1. tetragonal francium sodium tantalum selenide FrNa2TaSe4 (I-42m): r2SCAN+rVV10 dNN(Ta–Se) 2.40 Å, dNN(Na–Se) 2.92 Å, dNN(Fr–Se) 3.66 Å
2. orthorhombic hafnium aluminum boride Hf2AlB2 (Cmmm): r2SCAN shortest B–B bond length 1.82 Å, dNN(Hf–B) 2.48 Å, dNN(Al–B) 2.49 Å
3. Y2NiPt3Si4 (P-4m2): r2SCAN dNN(Ni–Si) 2.41 Å, dNN(Pt–Si) 2.41 Å, dNN(Y–Si) 3.13 Å
4. orthorhombic intermetallic Hf2CuZn3 (Pmm2): r2SCAN dNN(Cu–Zn) 2.44 Å, shortest Zn–Zn bond length 2.45 Å, dNN(Hf–Cu) 2.85 Å, dNN(Hf–Zn) 2.85 Å
5. tetragonal barium uranium fluoride Ba2UF8 (I4/mmm): r2SCAN+U dNN(U–F) 2.30 Å, dNN(Ba–F) 2.68 Å
6. CaC6 (P63/mmc): r2SCAN shortest C–C bond length 1.44 Å, dNN(Ca–C) 2.65 Å
7. tetragonal lithium plutonium fluoride LiPuF4 (I4_1/a): r2SCAN dNN(Li–F) 1.90 Å, dNN(Pu–F) 2.37 Å
8. monoclinic sodium nickel fluoride NaNiF4 (P2_1/c): r2SCAN+U dNN(Ni–F) 1.78 Å, dNN(Na–F) 2.21 Å
9. rhombohedral rubidium sodium lanthanum bromide RbNa2LaBr6 (R3): r2SCAN+rVV10 dNN(Na–Br) 2.88 Å, dNN(La–Br) 2.95 Å, dNN(Rb–Br) 3.31 Å
10. monoclinic K5LiGe2O7 (P2_1/c): r2SCAN dNN(Ge–O) 1.74 Å, dNN(Li–O) 1.91 Å, dNN(K–O) 2.63 Å
11. cubic thallium nickel vanadium fluoride Tl2NiVF6 (Fm-3m): r2SCAN+U dNN(Ni–F) 2.03 Å, dNN(V–F) 2.11 Å, dNN(Tl–F) 2.93 Å
12. tetragonal barium magnesium vanadium oxide BaMg2V2O8 (I4_1/acd): r2SCAN dNN(V–O) 1.70 Å, dNN(Mg–O) 2.06 Å, dNN(Ba–O) 2.75 Å
13. cubic EuTe (europium monotelluride) (Pm-3m): r2SCAN+rVV10 dNN(Eu–Te) 3.44 Å
14. orthorhombic intermetallic RuCuAl (Cmmm): r2SCAN dNN(Ru–Cu) 2.52 Å, shortest Cu–Cu bond length 2.53 Å, dNN(Ru–Al) 2.53 Å
15. K2BiPuS4 (P2/m): r2SCAN+rVV10 dNN(Pu–S) 2.81 Å, dNN(Bi–S) 2.84 Å, dNN(K–S) 3.17 Å
16. K8SrTe6 (I-42m): r2SCAN+rVV10 shortest Te–Te bond length 3.05 Å, dNN(Sr–Te) 3.24 Å, dNN(K–Te) 3.56 Å